First-principles data

We ran r2SCAN+rVV10 with HSE06 band edges on tetragonal MoO2 (100) on a tetragonal CuGaS2 (103) substrate (remark: this method failed a lab check: a barrier's change between two metals on one substrate) and found that its n-type Schottky barrier is 1.59 eV and its p-type Schottky barrier is 0.60 eV.
We ran HSE06 + spin-orbit coupling on MgxZn1−xO (x = 0.25)/MgxZn1−xO (x = 0.125) on Mg0.375Zn0.625O(0001) (remark: this method failed a lab check: barrier for holes) and found that its valence band offset (Mg0.25Zn0.75O relative to Mg0.125Zn0.875O) is -0.108 eV.